La2Ir3CuAl4 (C222), Ga substituting for Al (site 2 of 3), 1 in 12 | optB88-vdW (remark: doubtful: it includes the strain energy of another functional's geometry) | substitutional energy: 0.56 eV